## hexagonal RbIrS2 (No. 194)
HSE06 results
calculated bandgap: 2.26 eV